Simulation summary

| Crystal | Symmetry | Method | Remark | Total magnetic moment per atom [μB/atom] |
|---|---|---|---|---|
| Dy3ScS4 | P4/mmm, no. 123 | r2SCAN | 4f moments left out | 0.00 |
| Li2Mg3SnTe2 | P3m1, no. 156 | r2SCAN | - | 0.00 |
| Lu2MgS4 | Pnma, no. 62 | HSE06 | - | 0.00 |
| orthorhombic carnegieite NaAlSiO4 | - | r2SCAN | - | 0.00 |
| Ti3Mn4Os2Si3 | Imm2, no. 44 | PBE | - | 0.32 |
| iron monoxide (FeO) | C2/c, no. 15 | r2SCAN+U | - | 0.00 |
| U3N2Se2 | R-3m, no. 166 | PBE | - | 0.08 |
| Lu2O3 | P-4m2 | r2SCAN | - | 0.00 |
| CsBC2N4 | I-42d | r2SCAN+rVV10 | - | 0.00 |
| CsCl-type LiHg | - | r2SCAN | - | 0.00 |
| LuAcO3 | Imma | HSE06 | - | 0.00 |
| RhO(OH) | P21/m | r2SCAN | - | 0.00 |